formula; case; theory; remark; result
OH-terminated α-cristobalite SiO2(101), 4.9 single SiOH/nm²; "reaction O-AlMe2* + N2H4 → O-AlMe(NHNH2)* + CH4 (co-reactant's ligand exchange; following O-H* + AlMe3 → O-AlMe2* + CH4; the grafted Al is bonded to one O and one OH of the surface), 1.63 nm² surface cell"; transition-state theory on HSE06-D3(BJ)//r2SCAN+rVV10; r2SCAN+rVV10 missed its lab check on barriers; "log10 of the surface reaction rate constant in s⁻¹, starting from the adsorbed state, at 100 °C 0.5; log10 of the surface reaction rate constant in s⁻¹, starting from the adsorbed state, at 200 °C 2.9; log10 of the surface reaction rate constant in s⁻¹, starting from the adsorbed state, at 300 °C 4.4; log10 of the surface reaction rate constant in s⁻¹, starting from the adsorbed state, at 400 °C 5.5"
H-saturated Si(100)-2×1 (two H per dimer, one on each Si); reaction Si-H* + SiH4 → Si-SiH3* + H2 (ligand exchange on a hydrogen-ended surface), 1.18 nm² supercell; transition-state theory on HSE06-D3(BJ)//r2SCAN+rVV10 with a ωB97M-V cluster correction; not checked against measurements; "base-10 logarithm of the forward reaction rate constant (s⁻¹) from the adsorbed complex at 300 °C -12.6; base-10 logarithm of the forward reaction rate constant (s⁻¹) from the adsorbed complex at 400 °C -9.0"
otherwise H-covered Si(001)-2×1, with one Ge atom in the nearest like top site that isn't bonded to the site; reaction Cl* + H* → HCl(g) (recombinative desorption) at neighbouring atoms of two dimers in one row (Si-Cl and Si-H), 2.36 nm² cell; transition-state theory on rev-vdW-DF2//r2SCAN+rVV10; "r2SCAN+rVV10 missed its lab check on barriers; a lower path may exist; the saddle may be that of another motion"; "log10 k (k in s⁻¹) at 400 °C -6.8; log10 k (k in s⁻¹) at 600 °C -1.8; log10 k (k in s⁻¹) at 800 °C 1.3; log10 k (k in s⁻¹) at 1000 °C 3.4"